GaIn7P8 [F-43m, no. 216] by r2SCAN+rVV10 → cell volume per atom 24.8 A^3/atom
Sc3Cd2In [P-3m1] by r2SCAN+rVV10 → crystal elongation from the Wulff construction 1, flatness of the minimum-surface-energy crystal shape 1.01, weighted surface energy of the Wulff shape 1.41 J/m², 5 nm particle formation energy -0.178 eV atom⁻¹, sphericity of the Wulff shape 0.96
La4SI5 [C2/m] by r2SCAN+rVV10 → bulk modulus B 30 GPa
IrPSr(110) [P213, no. 198] by DFT-r2SCAN → surface energy γ 1.19 J/m²